Computed values

Q: What does PET-MAD-S 1.6+D3(BJ) (machine-learned potential) give for Cs1 F6 Ga1 Sn1 (space group P1) (-1.2% uniaxial strain along [001])?
A: The cell volume per atom is 17.5 Å^3/atom.

Q: What does PBEsol give for Mo1 Pd2 (space group Cmcm)?
A: The cell volume per atom is 14.6 Å^3/atom.

Task: estimate the PET-OMAD-S (machine-learned potential) result for Ga2SbBi (space group I-42d).
Answer: cell volume per atom 30.0 Å^3/atom

Task: estimate the rigid-ion Morse (force field) result for LiNbO3-type ZnSnO₃ (+1.5% uniaxial strain along [1-100]).
Answer: cell volume per atom 11.1 Å^3/atom